Computed values

| Formula | System | Functional | Remark | Electronic spin-state splitting E_quartet − E_doublet [eV] |
|---|---|---|---|---|
| gaseous MnCp(CO)(CNMe)⁻ | doublet, anion of: carbonyl(cyclopentadienyl)(methyl isocyanide)manganese | B2GP-PLYP-D3(BJ)//ωB97X-D3(BJ) | the quartet is spin-contaminated, so the true gap may differ much | 1.02 |
| gaseous CoCp(CO)(OH2)⁺ | doublet, cation of: aqua(carbonyl)(cyclopentadienyl)cobalt | PBE0-D3(BJ)//ωB97X-D3(BJ) | - | 0.32 |